Relaxed structures from a DFT study of an O vacancy near the interface of SiO2 on Si(001) (model 3)

They can include metastable forms and reference structures, such as a clean host or a free molecule. Learned potentials proposed many of the starting structures, and made any amorphous part.

A periodic cell (H6O68Si133, charge +2), relaxed in r2SCAN:
207
Lattice="10.8886 0 0 0 10.8886 0 0.5359 0.1607 30.0152" pbc="T T T"
O 8.349 2.673 0.248
O 2.836 8.162 0.154
Si 4.402 4.087 0.628
Si 1.68 7.074 0.608
Si 3.951 9.288 0.625
Si 1.295 1.262 0.718
Si 9.153 9.067 0.739
Si 7.268 1.538 0.767
Si 9.462 3.744 0.831
Si 7.467 7.346 0.766
Si 2.835 5.385 1.859
Si 5.596 8.178 1.945
Si 5.689 2.745 2.045
Si 8.344 5.488 1.963
Si 0.107 8.178 1.965
Si 2.843 10.892 1.966
Si 8.317 10.813 2.092
Si 0.07 2.596 2.186
Si 4.247 1.353 3.32
Si 1.512 4.059 3.331
Si 4.245 6.729 3.267
Si 1.476 9.533 3.345
Si 7.003 4.13 3.392
Si 9.736 6.757 3.373
Si 6.864 9.532 3.409
Si 9.653 1.231 3.514
Si 2.873 8.12 4.636
Si 2.879 2.702 4.692
Si 0.182 5.402 4.739
Si 5.582 5.43 4.726
Si 8.302 8.131 4.689
Si 8.312 2.702 4.754
Si 0.166 10.81 4.817
Si 5.552 10.896 4.761
Si 1.529 1.337 6.091
Si 6.939 1.353 6.107
Si 4.235 4.048 6.079
Si 9.703 4.038 6.096
Si 1.544 6.779 6.066
Si 6.957 6.785 6.082
Si 4.199 9.481 6.06
Si 9.656 9.454 6.111
Si 2.888 5.418 7.443
Si 8.322 5.401 7.43
Si 0.156 8.104 7.441
Si 5.584 8.147 7.434
Si 2.863 10.843 7.442
Si 8.31 10.857 7.448
Si 0.163 2.678 7.462
Si 5.585 2.696 7.462
Si 4.229 1.31 8.8
Si 9.677 1.317 8.822
Si 1.535 4.04 8.801
Si 6.964 4.05 8.807
Si 9.694 6.74 8.798
Si 4.246 6.777 8.817
Si 1.499 9.482 8.802
Si 6.94 9.504 8.807
Si 8.314 8.111 10.121
Si 2.9 2.683 10.163
Si 8.305 2.682 10.18
Si 5.62 5.414 10.17
Si 11.056 5.377 10.157
Si 2.868 8.136 10.174
Si 11.04 10.834 10.172
Si 5.577 10.859 10.182
Si 1.547 1.308 11.505
Si 4.277 4.042 11.53
Si 9.693 4.037 11.526
Si 1.529 6.732 11.52
Si 6.991 6.762 11.533
Si 9.65 9.454 11.49
Si 6.913 1.344 11.551
Si 4.221 9.497 11.559
Si 11.059 2.646 12.834
Si 10.992 8.057 12.828
Si 8.242 10.788 12.822
Si 2.925 5.383 12.889
Si 8.363 5.414 12.907
Si 5.625 8.124 12.879
Si 2.885 10.878 12.935
Si 5.593 2.732 12.981
Si 9.645 1.246 14.075
Si 1.471 9.406 14.118
Si 1.53 4.014 14.193
Si 7.038 4.086 14.329
Si 4.289 6.768 14.291
Si 9.69 6.76 14.318
Si 6.92 9.477 14.287
Si 4.248 1.355 14.361
Si 10.957 10.724 15.403
Si 8.454 2.639 15.533
Si 2.847 8.159 15.529
Si 11.118 5.377 15.588
Si 2.994 2.871 15.684
Si 8.329 8.166 15.659
Si 5.606 10.866 15.699
Si 5.969 5.668 15.779
O 1.122 0.866 16.138
Si 4.065 4.735 16.46
Si 10.167 3.629 16.796
Si 7.348 1.089 16.883
Si 1.768 6.593 16.889
Si 4.035 9.594 16.914
Si 9.484 9.726 16.918
O 2.397 2.608 17.244
Si 0.873 1.997 17.274
Si 7.01 7.141 17.33
O 3.039 5.617 17.355
O 8.412 10.871 17.447
H 3.129 10.513 17.66
H 9.772 4.021 18.162
O 6.869 1.959 18.262
O 1.144 7.2 18.255
O 10.063 8.992 18.262
Si 5.417 8.521 18.41
O 0.349 1.228 18.593
O 7.733 4.458 19.038
Si 10.716 7.716 19.024
Si 6.759 3.242 19.138
O 9.659 6.469 19.07
Si 8.089 6.106 19.228
O 6.041 9.823 19.22
O 4.818 7.514 19.56
O 5.539 3.333 20.102
Si 10.869 1.299 20.168
O 9.256 1.214 20.461
O 11.157 8.205 20.491
O 4.684 0.87 20.553
O 0.523 2.717 20.686
Si 5.642 10.453 20.668
O 7.717 6.387 20.772
O 0.658 10.879 20.845
O 3.109 2.944 20.96
Si 4.585 2.383 21.106
Si 4.558 7.726 21.159
O 6.997 10.98 21.348
O 1.556 5.043 21.383
Si 10.928 9.498 21.443
O 3.037 7.309 21.474
O 4.866 9.292 21.491
O 9.314 9.703 21.548
Si 8.572 0.251 21.607
Si 1.67 3.424 21.573
O 5.525 6.784 22.034
Si 6.996 6.157 22.226
Si 2.322 6.127 22.32
O 6.944 4.562 22.55
O 5.24 2.552 22.558
O 0.723 9.241 22.864
O 8.786 0.912 23.047
O 1.438 2.902 23.07
O 3.459 5.261 23.08
O 1.36 6.76 23.433
O 7.714 6.941 23.425
Si 6.184 3.48 23.515
H 1.872 3.308 23.832
Si 0.654 8.095 24.007
O 7.177 2.509 24.321
O 10.019 7.72 24.281
Si 8.089 1.175 24.485
O 5.293 4.283 24.587
Si 3.898 5.095 24.627
Si 8.596 7.195 24.767
O 7.19 10.768 24.896
O 2.711 4.193 25.271
O 4.075 6.534 25.316
O 1.349 8.628 25.336
O 9.288 1.451 25.52
O 8.732 5.783 25.552
O 7.972 8.351 25.713
O 5.45 8.796 25.701
Si 6.885 9.537 25.926
H 2.866 10.578 25.889
O 0.752 2.663 26.146
Si 4.562 7.628 26.418
Si 2.175 9.427 26.478
Si 2.029 3.545 26.597
Si 10.154 2.211 26.652
O 9.367 3.584 27.018
Si 8.982 5.161 27.033
O 3.269 8.359 27.06
O 3.132 2.604 27.299
O 5.302 4.135 27.403
O 6.926 10.176 27.413
O 5.427 6.81 27.522
O 1.637 4.764 27.569
O 1.149 9.951 27.612
O 5.378 1.428 27.738
O 10.194 6.009 27.723
O 10.353 1.145 27.859
O 7.614 5.331 27.863
Si 4.573 2.804 28.001
Si 6.028 5.42 28.106
Si 6.155 0.215 28.494
Si 0.599 5.499 28.565
Si 11.026 10.743 28.593
O 9.921 9.702 29.176
O 1.406 6.693 29.294
H 7.71 7.273 29.35
O 5.109 10.166 29.302
O 7.225 0.904 29.481
O 4.407 3.099 29.587
O 10.946 4.407 29.618
H 2.358 2.337 29.718
O 5.753 5.339 29.707
O 0.908 0.332 29.928

A periodic cell (H6O68Si133), relaxed in r2SCAN:
207
Lattice="10.8886 0 0 0 10.8886 0 0.5359 0.1607 30.0152" pbc="T T T"
O 2.818 8.169 0.143
O 8.331 2.677 0.244
Si 4.388 4.104 0.63
Si 1.66 7.082 0.604
Si 3.935 9.297 0.614
Si 1.279 1.274 0.709
Si 9.141 9.085 0.735
Si 7.247 1.545 0.767
Si 9.439 3.754 0.829
Si 7.457 7.356 0.77
Si 2.816 5.394 1.859
Si 5.579 8.187 1.942
Si 5.669 2.751 2.043
Si 8.324 5.492 1.971
Si 0.091 8.185 1.965
Si 2.822 10.894 1.961
Si 8.298 10.822 2.094
Si 0.049 2.6 2.181
Si 4.23 1.353 3.321
Si 1.498 4.059 3.334
Si 4.227 6.736 3.271
Si 1.46 9.536 3.349
Si 6.984 4.126 3.401
Si 9.722 6.759 3.378
Si 6.849 9.534 3.413
Si 9.637 1.235 3.518
Si 2.854 8.122 4.646
Si 2.867 2.701 4.699
Si 0.168 5.402 4.748
Si 5.559 5.426 4.73
Si 8.286 8.129 4.698
Si 8.297 2.698 4.765
Si 0.149 10.811 4.823
Si 5.536 10.896 4.767
Si 1.517 1.335 6.098
Si 6.926 1.346 6.122
Si 4.217 4.047 6.099
Si 9.691 4.033 6.107
Si 1.527 6.779 6.083
Si 6.94 6.771 6.085
Si 4.185 9.479 6.071
Si 9.642 9.451 6.123
Si 8.31 5.394 7.442
Si 5.562 8.123 7.435
Si 0.152 2.671 7.474
Si 5.585 2.701 7.478
Si 2.859 5.41 7.467
Si 0.134 8.1 7.464
Si 2.853 10.846 7.453
Si 8.292 10.843 7.469
Si 4.223 1.322 8.807
Si 9.671 1.307 8.836
Si 1.497 4.041 8.838
Si 6.974 4.043 8.841
Si 9.669 6.729 8.826
Si 4.235 6.756 8.837
Si 1.492 9.479 8.813
Si 6.92 9.462 8.81
Si 2.904 2.708 10.177
Si 8.325 2.67 10.219
Si 5.624 5.404 10.203
Si 10.997 5.362 10.215
Si 2.846 8.114 10.18
Si 8.277 8.075 10.163
Si 5.558 10.826 10.152
Si 11.034 10.828 10.19
Si 1.548 1.334 11.495
Si 6.916 1.279 11.507
Si 1.502 6.717 11.538
Si 9.639 9.425 11.493
Si 4.212 9.477 11.535
Si 4.287 4.047 11.576
Si 6.964 6.734 11.623
Si 9.656 4.025 11.653
Si 8.27 10.782 12.824
Si 5.594 2.604 12.928
Si 0.269 2.687 12.908
Si 2.952 5.454 12.918
Si 10.931 8.008 12.854
Si 5.592 8.151 12.911
Si 2.859 10.857 12.88
Si 8.243 5.341 13.088
Si 9.702 1.249 14.05
Si 1.374 9.47 14.053
Si 4.23 1.265 14.319
Si 1.704 4.044 14.283
Si 4.179 6.942 14.328
Si 6.943 9.475 14.283
Si 9.682 6.688 14.401
Si 6.936 3.818 14.454
Si 10.916 10.73 15.402
Si 2.731 8.365 15.506
Si 8.546 2.539 15.557
Si 3.302 2.922 15.724
Si 0.357 5.382 15.655
Si 8.213 8.059 15.675
Si 5.664 10.884 15.685
O 1.106 0.818 16.172
Si 5.407 3.935 16.296
Si 4.826 6.107 16.441
Si 10.236 3.626 16.805
Si 1.897 6.705 16.916
Si 9.439 9.633 16.874
Si 4.016 9.726 16.907
Si 7.4 1.061 16.972
Si 0.993 2.027 17.247
O 2.53 2.617 17.179
O 3.379 6.083 17.306
Si 6.769 7.215 17.363
O 8.409 10.762 17.479
H 3.175 10.74 17.598
H 9.774 3.97 18.165
O 10.158 8.943 18.167
O 6.974 1.904 18.32
O 1.15 7.086 18.314
Si 6.375 3.42 18.443
Si 5.401 8.704 18.454
O 0.509 1.332 18.628
O 7.559 4.494 18.831
O 9.529 6.454 18.895
Si 10.661 7.624 18.962
Si 7.942 6.069 19.1
O 6.021 9.991 19.264
O 4.797 7.691 19.61
O 5.344 3.42 19.695
Si 10.894 1.313 20.16
O 9.28 1.226 20.412
O 4.616 0.991 20.521
O 11.018 8.118 20.461
O 7.694 6.401 20.681
Si 5.597 10.617 20.697
O 0.491 2.707 20.796
O 0.61 10.817 20.776
Si 4.588 2.575 20.855
O 3.069 3.063 20.89
Si 4.578 7.871 21.207
Si 10.809 9.458 21.348
O 6.95 0.238 21.404
O 1.522 5.107 21.429
O 9.202 9.708 21.434
Si 8.546 0.301 21.538
O 3.069 7.388 21.533
O 4.838 9.447 21.543
Si 1.669 3.476 21.581
O 5.599 6.968 22.081
Si 7.064 6.284 22.17
O 5.295 2.787 22.295
Si 2.333 6.187 22.329
O 7.006 4.728 22.614
O 0.559 9.221 22.799
O 8.852 0.871 23.018
O 1.51 2.959 23.097
O 3.476 5.314 23.076
O 7.906 7.066 23.317
Si 6.198 3.556 23.387
O 1.39 6.819 23.468
H 1.964 3.39 23.828
Si 0.681 8.166 24.003
O 7.157 2.509 24.153
Si 8.081 1.201 24.394
O 5.281 4.232 24.543
O 10.13 7.742 24.543
Si 3.928 5.101 24.604
Si 8.63 7.247 24.756
O 7.168 10.814 24.867
O 1.506 8.853 25.188
O 2.721 4.238 25.279
O 4.135 6.527 25.32
O 9.243 1.514 25.474
O 8.657 5.818 25.541
O 7.932 8.389 25.674
O 5.419 8.842 25.706
Si 6.862 9.583 25.89
O 0.739 2.69 26.128
H 2.989 10.682 26.093
Si 4.564 7.645 26.413
Si 2.223 9.494 26.48
Si 10.13 2.238 26.606
Si 2.014 3.575 26.578
O 9.357 3.615 26.996
Si 8.953 5.189 27.007
O 3.245 8.343 27.047
O 3.11 2.634 27.298
O 5.28 4.169 27.4
O 6.91 10.215 27.387
O 5.432 6.85 27.538
O 1.607 4.782 27.563
O 1.107 9.932 27.574
O 5.357 1.456 27.739
O 10.168 6.034 27.701
O 10.326 1.148 27.801
O 7.601 5.336 27.872
Si 4.553 2.834 27.992
Si 6.016 5.447 28.108
Si 6.136 0.234 28.479
Si 0.566 5.517 28.552
Si 11.006 10.758 28.552
O 9.906 9.73 29.172
O 1.376 6.703 29.292
O 5.093 10.175 29.287
H 7.705 7.279 29.353
O 7.204 0.913 29.477
O 4.394 3.124 29.579
O 10.906 4.428 29.606
H 2.363 2.374 29.743
O 5.739 5.359 29.71
O 0.912 0.369 29.865

A periodic cell (H6O68Si133, charge +1, net moment 1 μB), relaxed in r2SCAN:
207
Lattice="10.8886 0 0 0 10.8886 0 0.5359 0.1607 30.0152" pbc="T T T"
O 8.361 2.681 0.248
O 2.847 8.174 0.153
Si 4.429 4.092 0.601
Si 1.69 7.082 0.589
Si 3.969 9.297 0.614
Si 1.319 1.265 0.691
Si 9.176 9.081 0.729
Si 7.283 1.539 0.751
Si 9.473 3.758 0.819
Si 7.487 7.356 0.761
Si 2.856 5.391 1.848
Si 5.615 8.189 1.945
Si 2.861 0.016 1.966
Si 5.705 2.754 2.042
Si 8.358 5.5 1.973
Si 0.125 8.19 1.97
Si 8.337 10.825 2.096
Si 0.09 2.6 2.169
Si 4.264 1.367 3.321
Si 1.529 4.068 3.321
Si 4.258 6.743 3.259
Si 1.494 9.548 3.343
Si 7.015 4.141 3.391
Si 9.753 6.772 3.378
Si 6.881 9.546 3.409
Si 9.669 1.253 3.508
Si 2.898 2.72 4.705
Si 0.205 5.415 4.747
Si 5.597 5.452 4.733
Si 2.892 8.134 4.65
Si 8.32 8.15 4.706
Si 5.572 0.026 4.771
Si 8.329 2.721 4.769
Si 0.181 10.829 4.825
Si 1.543 1.356 6.098
Si 6.957 1.372 6.12
Si 4.254 4.076 6.088
Si 9.722 4.058 6.106
Si 1.562 6.794 6.079
Si 6.971 6.804 6.092
Si 4.218 9.501 6.07
Si 9.672 9.479 6.124
Si 8.342 5.425 7.449
Si 0.181 2.699 7.487
Si 5.609 2.73 7.482
Si 2.907 5.438 7.476
Si 0.176 8.127 7.462
Si 5.601 8.168 7.459
Si 2.881 10.865 7.461
Si 8.327 10.883 7.479
Si 4.241 1.353 8.804
Si 1.55 4.059 8.832
Si 6.994 4.078 8.834
Si 4.267 6.802 8.847
Si 9.711 6.765 8.815
Si 1.519 9.505 8.822
Si 6.952 9.53 8.832
Si 9.697 1.345 8.854
Si 2.916 2.702 10.207
Si 8.343 2.723 10.232
Si 0.184 5.407 10.193
Si 5.645 5.436 10.21
Si 8.332 8.133 10.151
Si 2.886 8.167 10.211
Si 5.583 10.911 10.19
Si 11.064 10.859 10.21
Si 9.672 9.476 11.519
Si 1.563 1.327 11.56
Si 6.915 1.39 11.565
Si 4.288 4.07 11.567
Si 9.738 4.072 11.597
Si 1.546 6.754 11.552
Si 7.016 6.792 11.568
Si 4.229 9.567 11.566
Si 8.259 10.835 12.821
Si 0.242 2.691 12.929
Si 2.951 5.428 12.935
Si 11.011 8.075 12.875
Si 5.621 8.189 12.855
Si 5.607 2.76 13.026
Si 8.387 5.447 12.978
Si 2.887 10.897 13.014
Si 9.639 1.292 14.095
Si 4.323 6.854 14.249
Si 1.47 9.399 14.209
Si 1.65 4.029 14.312
Si 6.938 9.514 14.257
Si 4.247 1.398 14.428
Si 7.022 4.142 14.377
Si 9.742 6.783 14.395
Si 10.914 10.748 15.445
Si 8.425 2.655 15.563
Si 2.864 8.114 15.596
Si 0.296 5.365 15.673
Si 5.799 5.718 15.698
Si 8.325 8.228 15.655
Si 5.63 10.873 15.683
Si 3.15 2.955 15.885
O 1.089 0.923 16.105
Si 10.126 3.644 16.841
Si 4.035 9.633 16.904
Si 7.248 1.175 16.95
Si 1.911 6.474 17.013
Si 9.413 9.798 16.975
Si 4.4 4.533 17.06
Si 6.943 7.168 17.213
Si 0.839 2.005 17.288
O 2.362 2.589 17.333
O 8.343 10.949 17.509
O 3.148 5.537 17.579
H 3.114 10.58 17.593
O 6.563 2.104 18.121
H 9.662 4.006 18.196
O 1.109 7.146 18.263
O 10.024 8.972 18.255
Si 5.421 8.542 18.378
O 11.189 1.176 18.568
Si 6.028 3.575 18.629
O 7.359 4.532 18.829
O 9.544 6.408 18.921
Si 10.626 7.63 18.968
Si 7.943 6.051 19.087
O 6.069 9.797 19.236
O 4.816 7.498 19.503
Si 10.827 1.192 20.144
O 5.346 3.376 20.078
O 9.229 1.072 20.446
O 11.032 8.07 20.47
O 4.708 0.843 20.56
O 0.475 2.593 20.716
O 7.694 6.361 20.675
Si 5.629 10.416 20.678
O 0.63 10.747 20.768
Si 4.587 2.369 21.092
Si 4.541 7.684 21.099
O 3.037 2.751 21.15
O 1.554 4.936 21.359
O 3.026 7.216 21.407
Si 10.891 9.388 21.401
O 6.973 10.843 21.448
O 4.794 9.252 21.451
Si 8.549 0.166 21.62
Si 1.599 3.316 21.617
O 9.297 9.618 21.623
O 5.525 6.77 21.993
Si 7.007 6.144 22.133
Si 2.324 6.037 22.263
O 5.287 2.522 22.544
O 6.969 4.571 22.54
O 0.755 9.145 22.799
O 8.8 0.88 23.041
O 3.474 5.206 23.048
O 1.236 2.932 23.139
O 7.744 6.939 23.338
O 1.377 6.673 23.401
Si 6.215 3.47 23.47
H 1.756 3.301 23.861
Si 0.682 8.021 23.952
O 7.22 2.529 24.315
O 10.052 7.667 24.28
Si 8.107 1.184 24.459
O 5.319 4.259 24.57
Si 3.931 5.073 24.584
Si 8.595 7.178 24.691
O 7.194 10.793 24.911
O 2.744 4.201 25.28
O 4.108 6.52 25.274
O 1.384 8.574 25.28
O 9.312 1.443 25.508
O 8.703 5.777 25.518
O 7.975 8.344 25.643
O 5.457 8.802 25.692
Si 6.902 9.531 25.894
H 2.868 10.549 25.854
O 0.781 2.669 26.156
Si 4.577 7.613 26.376
Si 2.18 9.387 26.424
Si 10.174 2.212 26.626
Si 2.063 3.548 26.591
O 9.385 3.586 27
Si 8.995 5.164 26.987
O 3.278 8.333 27.032
O 3.162 2.599 27.3
O 5.348 4.119 27.394
O 6.952 10.14 27.408
O 5.442 6.8 27.494
O 1.674 4.754 27.59
O 1.143 9.915 27.559
O 5.411 1.415 27.726
O 10.222 6.008 27.668
O 10.377 1.148 27.846
O 7.649 5.339 27.862
Si 4.61 2.794 27.981
Si 6.058 5.42 28.078
Si 6.187 0.198 28.47
Si 0.611 5.508 28.536
Si 11.058 10.738 28.55
O 9.95 9.715 29.173
O 1.405 6.707 29.282
H 7.731 7.276 29.346
O 5.132 10.169 29.298
O 7.251 0.892 29.471
O 4.448 3.089 29.574
O 10.938 4.44 29.607
H 2.387 2.366 29.719
O 5.774 5.346 29.686
O 0.977 0.323 29.872

A periodic cell (H6O68Si133, charge +2), relaxed in HSE06:
207
Lattice="10.8886 0 0 0 10.8886 0 0.5359 0.1607 30.0152" pbc="T T T"
O 2.84 8.153 0.185
O 8.341 2.673 0.282
Si 4.409 4.092 0.645
Si 1.686 7.065 0.635
Si 1.299 1.249 0.736
Si 3.952 9.279 0.653
Si 7.264 1.536 0.793
Si 7.477 7.343 0.802
Si 9.161 9.069 0.765
Si 9.457 3.739 0.86
Si 2.845 5.385 1.882
Si 8.344 5.482 1.994
Si 0.109 8.17 1.985
Si 5.599 8.173 1.968
Si 2.836 10.876 1.99
Si 5.682 2.74 2.062
Si 8.316 10.811 2.113
Si 0.07 2.585 2.199
Si 4.241 1.346 3.334
Si 1.513 4.052 3.341
Si 4.247 6.727 3.289
Si 6.997 4.124 3.41
Si 9.737 6.752 3.392
Si 1.472 9.523 3.367
Si 6.863 9.529 3.425
Si 9.653 1.227 3.532
Si 2.872 8.113 4.65
Si 2.876 2.695 4.701
Si 0.184 5.395 4.748
Si 5.58 5.424 4.74
Si 8.3 8.126 4.698
Si 8.309 2.696 4.763
Si 0.163 10.804 4.83
Si 5.548 10.892 4.77
Si 1.526 1.332 6.099
Si 6.935 1.348 6.112
Si 4.229 4.043 6.085
Si 9.7 4.034 6.099
Si 1.541 6.772 6.074
Si 6.954 6.781 6.09
Si 9.65 9.449 6.117
Si 4.196 9.477 6.067
Si 2.883 5.412 7.444
Si 8.32 5.396 7.43
Si 0.15 8.097 7.439
Si 5.58 8.143 7.435
Si 2.859 10.837 7.444
Si 8.304 10.852 7.448
Si 0.158 2.674 7.461
Si 5.578 2.69 7.46
Si 4.226 1.305 8.797
Si 9.671 1.313 8.816
Si 1.528 4.036 8.798
Si 6.957 4.045 8.799
Si 9.689 6.736 8.795
Si 4.239 6.774 8.813
Si 1.493 9.475 8.797
Si 6.934 9.5 8.805
Si 11.051 5.375 10.15
Si 8.307 8.106 10.112
Si 2.893 2.679 10.151
Si 8.295 2.676 10.167
Si 5.613 5.41 10.158
Si 2.859 8.13 10.166
Si 11.033 10.829 10.161
Si 5.571 10.854 10.175
Si 1.541 1.304 11.486
Si 6.907 1.338 11.541
Si 4.27 4.037 11.514
Si 9.678 4.034 11.504
Si 1.52 6.73 11.514
Si 6.981 6.757 11.518
Si 4.213 9.491 11.545
Si 9.643 9.45 11.477
Si 11.041 2.64 12.798
Si 10.982 8.059 12.816
Si 8.234 10.777 12.808
Si 2.917 5.374 12.872
Si 8.351 5.41 12.885
Si 5.613 8.116 12.861
Si 2.877 10.875 12.912
Si 5.585 2.728 12.96
Si 9.641 1.242 14.049
Si 1.466 9.411 14.1
Si 1.503 4.007 14.152
Si 4.24 1.349 14.334
Si 7.028 4.084 14.304
Si 4.28 6.761 14.276
Si 9.67 6.76 14.292
Si 6.904 9.469 14.269
Si 10.949 10.727 15.382
Si 8.45 2.636 15.494
Si 11.105 5.379 15.543
Si 2.841 8.163 15.503
Si 2.96 2.865 15.627
Si 8.301 8.15 15.642
Si 5.595 10.863 15.677
Si 5.97 5.656 15.771
O 1.103 0.852 16.147
Si 4.024 4.757 16.364
Si 10.161 3.635 16.748
Si 7.346 1.089 16.845
Si 1.75 6.596 16.845
Si 4.035 9.586 16.896
Si 9.466 9.717 16.876
O 2.392 2.62 17.195
Si 0.868 2.012 17.253
O 3.022 5.616 17.295
Si 6.997 7.129 17.332
O 8.403 10.867 17.403
H 3.127 10.504 17.637
H 9.755 4.045 18.104
O 6.881 1.971 18.221
O 1.124 7.189 18.214
O 10.055 8.982 18.211
Si 5.405 8.518 18.409
O 0.347 1.289 18.595
O 7.748 4.447 19.032
Si 10.709 7.722 18.989
Si 6.791 3.223 19.134
O 9.653 6.479 19.061
Si 8.092 6.096 19.228
O 6.02 9.826 19.208
O 4.819 7.52 19.569
O 5.575 3.303 20.096
Si 10.882 1.331 20.171
O 11.163 8.233 20.441
O 9.273 1.254 20.482
O 4.679 0.866 20.564
O 0.551 2.733 20.705
Si 5.646 10.456 20.66
O 7.728 6.361 20.773
O 0.665 10.896 20.818
O 3.138 2.968 20.953
Si 4.601 2.382 21.106
Si 4.58 7.732 21.17
O 7.011 10.996 21.305
O 1.579 5.051 21.408
Si 10.932 9.514 21.405
O 3.063 7.314 21.494
O 4.891 9.296 21.497
O 9.321 9.723 21.508
Si 8.579 0.265 21.597
Si 1.704 3.435 21.585
O 5.558 6.803 22.041
Si 7.021 6.16 22.237
Si 2.335 6.143 22.341
O 5.252 2.556 22.555
O 6.943 4.573 22.579
O 0.712 9.25 22.828
O 8.766 0.887 23.055
O 1.491 2.894 23.075
O 3.463 5.284 23.114
O 1.356 6.788 23.428
O 7.769 6.94 23.418
Si 6.183 3.479 23.526
H 1.9 3.307 23.843
Si 0.666 8.132 23.996
O 7.177 2.506 24.32
O 10.042 7.764 24.325
Si 8.084 1.173 24.494
O 5.28 4.261 24.6
Si 3.899 5.093 24.654
Si 8.618 7.213 24.778
O 7.182 10.778 24.926
O 2.704 4.2 25.292
O 4.094 6.523 25.346
O 1.4 8.698 25.286
O 9.292 1.463 25.512
O 8.761 5.806 25.566
O 7.962 8.36 25.709
O 5.447 8.795 25.736
Si 6.878 9.541 25.949
H 2.903 10.611 25.962
O 0.757 2.657 26.165
Si 4.56 7.624 26.446
Si 2.186 9.445 26.487
Si 2.028 3.544 26.617
Si 10.153 2.211 26.654
O 9.372 3.589 27.014
Si 8.992 5.167 27.041
O 3.255 8.351 27.064
O 3.14 2.612 27.313
O 5.318 4.129 27.424
O 6.917 10.178 27.436
O 1.626 4.75 27.595
O 5.417 6.805 27.553
O 1.123 9.935 27.6
O 10.198 6.002 27.749
O 5.37 1.427 27.778
O 10.34 1.133 27.851
O 7.617 5.34 27.856
Si 4.576 2.808 28.023
Si 6.036 5.418 28.123
Si 6.152 0.213 28.524
Si 0.599 5.489 28.594
Si 11.021 10.739 28.593
O 9.928 9.705 29.204
O 1.414 6.67 29.327
O 5.115 10.163 29.338
H 7.726 7.259 29.388
O 7.221 0.902 29.508
O 4.396 3.119 29.602
O 10.936 4.407 29.648
O 5.775 5.33 29.724
H 2.396 2.333 29.767
O 0.926 0.343 29.905
